First-principles data

cubic Y2O3 in Ia-3, Ti on Y's site, charge +2, spin 1/2, on the Y site with 6 O at a mean 2.28 Å, about C1 symmetry, nucleus: Y with 6 O at 2.21 to 2.39 Å, 2.32 Å from the atom with the most spin by HSE06 (remark: the isotropic part lacks core polarization) -> A<sub>iso</sub>(⁸⁹Y) 6.13 MHz, axial component b of the ⁸⁹Y hyperfine tensor (where A∥ = a + 2b) -0.14 MHz